Simulation summary

1. SrAuSi₃ (I4mm, tetragonal), Ag_Au, substituted fraction x = 1/5: PBEsol ΔE_sub 0.90 eV
2. Na3LiO2 (Pn-3m): mBJ (remark: doubtful) reciprocal of the direction-averaged inverse hole effective mass 3.247 m_e
3. NaLiS₃ (Cmc2₁, orthorhombic): PBE (remark: doubtful: it includes the strain energy of another functional's geometry) enthalpy of formation -0.68 eV/atom
4. PbSnSb₂(112̄0) surface (R3m, rhombohedral), film 8.3 angstroms in thickness: PBEsol E_vac − EF 3.91 eV
5. Al₄P₂S₃ (P6̄m2, hexagonal): PET-MAD-S 1.6 (machine-learned potential) V/N 18.8 A^3/atom
6. BeZnO2 (P3m1), (11-20) surface, 4.5 Å film: HSE06 calculated minimum vertical band gap 4.317 eV
7. InGa2SbBi2 (P3m1), neutral Sb vacancy, 24-atom cell: LDA average DOS within approximately ±0.4 eV of the Fermi level 0.266 states/eV per atom
8. TaWGeSi3 (Amm2), Sn substituting for Si (next to 5 Si, 2 Ta and 3 W), 1 in 18: PBEsol average DOS within approximately ±0.4 eV of the Fermi level 0.272 states/eV per atom